When tetragonal ordered Hg₀.₅Zn₀.₅Al₃ (P4/mmm) (+2.4% biaxial strain in (110), no Poisson relaxation) is calculated with DFT (r2SCAN), the electronic density of states near the Fermi level (within about 0.2 eV) is 0.349 states/eV per atom and the average in-plane stress (σxx + σyy)/2 (tensile > 0) is 3.990 GPa.
When tetragonal Fe₂CoNi (P4/mmm) (uniaxial strain ∥ [001]: +1%, transverse dimensions constant) is calculated with DFT (PBEsol), the electronic density of states near the Fermi level (within about 0.2 eV) is 1.199 states/eV per atom, the ⟨vF⟩ is 2.297 10⁵ m/s, the spin polarization near the Fermi level is -76.07 %, the maximum local spin moment is 2.679 μB, the energy difference ΔE with respect to the unstrained lattice is 0.758 meV/atom and the tension-positive uniaxial stress is 2.240 GPa.
We ran DFT (PBEsol) on tetragonal GdAuAl₃ (I4mm) (remark: doubtful) and found that its electronic density of states near the Fermi level (within about 0.2 eV) is 0.285 states/eV per atom and its spin polarization near the Fermi level is -19.25 %.
When rhombohedral PbRuP₂ (R3m) (under 4 GPa pressure) is calculated with PW91, the electronic density of states near the Fermi level (within about 0.2 eV) is 0.636 states/eV per atom and the ⟨vF⟩ is 4.669 10⁵ m/s.
When orthorhombic ordered Zr₀.₅Ti₀.₅Si (Pmn2₁) is calculated with DFT (PBE), the electronic density of states near the Fermi level (within about 0.2 eV) is 0.288 states/eV per atom.
We ran optB86b-vdW+U on an ultrathin sheet of vanadium(III) oxybromide (remark: doubtful: the run may have ended in a false, metastable or unconverged electronic or spin state) and found that its electronic density of states near the Fermi level (within about 0.2 eV) is 0.684 states/eV per atom, its spin polarization near the Fermi level is 100 % and its maximum local spin moment is 1.989 μB.
We ran DFT (r2SCAN) on ReZn (Pm-3m) and found that its electronic density of states near the Fermi level (within about 0.2 eV) is 0.833 states/eV per atom and its ⟨vF⟩ is 5.818 10⁵ m/s.
We ran WC on hexagonal TiCu (P6̄m2) (-1.6% equibiaxial strain in (0001)) and found that its electronic density of states near the Fermi level (within about 0.2 eV) is 0.985 states/eV per atom and its ⟨vF⟩ is 3.142 10⁵ m/s.
We ran DFT (LDA) on an ultrathin sheet of WHfS₃Se and found that its electronic density of states near the Fermi level (within about 0.2 eV) is 0.549 states/eV per atom.
When AlBNSb (R3m) is calculated with r²SCAN+D3(BJ), the electronic density of states near the Fermi level (within about 0.2 eV) is 0.122 states/eV per atom.
We ran DFT (PBE) on SrCo2As2 (I4/mmm) and found that its electronic density of states near the Fermi level (within about 0.2 eV) is 0.685 states/eV per atom, its spin polarization near the Fermi level is 29.03 % and its maximum local spin moment is 0.448 μB.
We ran RPBE on Li2CuBi (Fm-3m) and found that its electronic density of states near the Fermi level (within about 0.2 eV) is 0.364 states/eV per atom and its ⟨vF⟩ is 6.733 10⁵ m/s.